First-principles data

* NbH₃ adspecies on the Si termination of NbSi₂(101̄2): rev-vdW-DF2 (remark: this method missed its lab check; the surface itself rearranges) formation energy with respect to solid Nb and gas-phase H₂ -0.69 eV
* interstitial H in a non-crystalline In-Ga-Zn mixed oxide (In:Ga:Zn = 1:2:1 by moles of metal), average over sites: HISS + transition-state theory with r²SCAN prefactors (remark: a learned potential made the glass; not checked against measurements) log10 proton hopping rate [s⁻¹], lowest-Ea jump to a neighboring O, charge +1, 100 °C 2.4, log10 proton hopping rate [s⁻¹], lowest-Ea jump to a neighboring O, charge +1, 250 °C 5.4, log10 proton hopping rate [s⁻¹], lowest-Ea jump to a neighboring O, charge +1, 400 °C 7.0
* CoSi₂, close-packed B-type step (triangular microfacet) on the (111) surface, unreconstructed fluorite lattice, single-height step modelled by a stepped (221) surface, terraces 10.8 Å across capped by a whole Si-Co-Si triple layer, third most favourable edge in PBEsol with chemical potentials halfway between their limits, 4-coordinate Co as the most undercoordinated atom, 1 Si atom missing per repeat compared with the bulk and terraces: RPBE on rescaled PBEsol geometries (remark: the same calculation in r2SCAN+rVV10 missed its lab check) E_step per period (μ halfway between the pure-element limits) 1177 meV, ledge energy per unit length at the centre of the chemical potential window set by the pure elements 309.0 meV/Å, step energy per repeat unit under Co-rich conditions (Δμ_Co = 0 relative to elemental Co) 859 meV, step energy per repeat unit under Si-rich conditions (Δμ_Si = 0 relative to elemental Si) 1495 meV
* Sb-substituted InGaZnO₄ (R3m, 11.1% of the Ga sublattice, 1.4×10²¹ cm⁻³), Ga and Zn ordered into separate layers, periodic impurities in the neutral charge state, lattice vectors from r2SCAN before doping, SOC off: HSE06 on r²SCAN geometries (remark: not checked against measurements) calculated mean energy of the Sb s level in the gap (above the valence band edge) 2.24 eV, calculated bottom of the Sb s level in the gap (above the valence band edge) 2.15 eV, calculated top of the Sb s level in the gap (above the valence band edge) 2.33 eV, filling of the Sb s level in the gap 100 %, share on Sb of the Sb s level in the gap 32 %
* the reactant complex of the gas-phase reaction Al(CH3)3 + cyclo[NHSiH2NHSiH2] → Al(cyclo[NSiH2NHSiH2])(CH3)2 + CH4, singlet; second reactant: a molecular model of a silazane ring of two Si; surface modeled: silicon nitride: ωB97X-D3(BJ) d(H–C) for the bond formed by the reaction 3.14 Å, Mayer bond order (MBO) of the H–C bond created during the reaction 0.00
* dissociation of adsorbed Cp into adsorbed cyclo[CCHCHCHCH] and an adsorbed H atom on Mo(110): harmonic transition-state theory on r²SCAN+rVV10//rev-vdW-DF2 (remark: the same calculation in rev-vdW-DF2 missed its lab check on barriers) log10 k_fwd (s⁻¹) at 200 °C 6.2, log10 k_fwd (s⁻¹) at 300 °C 7.4, log10 k_fwd (s⁻¹) at 400 °C 8.2, log10 of the reverse rate coefficient in s⁻¹ per surface site at 300 °C, for unit coverages of the reacting species 3.0
* reaction Ir(EtCp)(chd)* → Ir(EtCp)* + chd* on Ir(211), chd: 1,3-cyclohexadiene: r²SCAN+rVV10//rev-vdW-DF2 (remark: the same calculation in rev-vdW-DF2 missed its lab check; no saddle was found on the path) activation energy along the proposed path, from the adsorbed reactant 0.81 eV, maximum energy along the proposed reaction path, relative to the gas-phase reactant -4.88 eV
* amorphous In-Ga-Zn oxide (In:Ga:Zn = 3:1:2), O atom (bonded to 3 In and 1 Ga; 3.78 Å from the defect) at interstitial H (charge -1; as H on metal; nearest metals Zn at 1.8 Å, In at 1.8 Å, Ga at 2.3 Å, Zn at 2.6 Å and In at 3.5 Å): LAK on r²SCAN geometries (remark: such values missed their lab check; a learned potential made the glass; usually not the lowest form at this charge) ¹⁷O QCC (C_Q) 2.07 MHz
* clean copper (111) surface, bis(ethylcyclopentadienyl)ruthenium adsorbed, surface cell area 0.88 nm²: r²SCAN+rVV10 Δμz of the cell on adsorption, with z along the outward normal and positive meaning positive end outward 0.37 e Å, work function change ΔΦ on adsorption -0.76 eV, ΔE_ZPE of adsorption -0.07 eV, adsorption entropy from harmonic vibrational frequencies at 250 °C and 1 bar -170 J/(mol K)
* hcp Ru(0001) / Y-terminated CrB-type YSi(010) junction, layers listed bottom to top, 16:6 commensurate supercell, up to 1.4% strain, close-packed directions misaligned by 23° between successive crystals: RPBE (remark: the same calculation in r2SCAN missed its lab check; an idealized interface) work of adhesion between the lower Ru and the upper YSi 2.06 J/m2
* V–Ba pair (neutral atoms, isolated), lowest-lying state found, central collision (b = 0), energy in the centre-of-mass frame: scalar-relativistic r²SCAN (remark: not checked against measurements; r2SCAN's free V atom has a configuration that isn't the lowest in CCSD(T)) distance of closest approach r0 at E = 1 eV 2.014 Å, distance of closest approach r0 at E = 3 eV 1.880 Å, distance of closest approach r0 at E = 10 eV 1.657 Å, distance of closest approach r0 at E = 30 eV 1.408 Å, distance of closest approach r0 at E = 100 eV 1.117 Å
* gas-phase silylation Ir(EtCp)(cod) + SiH4 → Ir(SiH3)(cod) + EtCpH, EtCpH: 1-ethylcyclopentadiene, cod: 1,5-cyclooctadiene: transition-state theory with Eckart tunneling on ωB97M-V//ωB97X-D3(BJ) (remark: not checked against measurements) decadic logarithm of the reaction rate constant in cm³ per molecule per second at 100 °C in the high-pressure limit -35.8, decadic logarithm of the reaction rate constant in cm³ per molecule per second at 200 °C in the high-pressure limit -29.4, decadic logarithm of the reaction rate constant in cm³ per molecule per second at 300 °C in the high-pressure limit -25.6, decadic logarithm of the reaction rate constant in cm³ per molecule per second at 400 °C in the high-pressure limit -23.6
* zircon-type HfSiO₄, La_Si: DD-RSH-CAM (remark: less sure for a partly filled d or f shell; a charge may not be stable; this method missed its lab check) E(0/-) - E_VBM 3.29 eV, E_CBM - E(0/-) 5.57 eV
* lanthanum-doped GaN, hexagonal BN-like polymorph with planarity enforced, 25% cation-site doping, stress-free, Ga₃₆La₁₂N₄₈ SQS supercell, one configuration: DFT (r2SCAN) (remark: not checked against measurements) unit-cell edge length a 3.486 Å, unit-cell parameter c 5.390 Å
* gaseous ZnMeCl, name: chloro(methyl)zinc: CCSD(T)//ωB97X-D3(BJ) (remark: not checked against measurements) adiabatic ionization potential 10.34 eV, electron affinity (adiabatic) 0.11 eV, VDE (anion) 1.21 eV
* gas-phase ion-pair formation e⁻ + B(vinyl)3 → B(vinyl)2⁺ + C2H3⁻ + e⁻: B2GP-PLYP-D3(BJ)//ωB97X-D3(BJ) (remark: not checked against measurements) thermochemical onset at 0 K 10.18 eV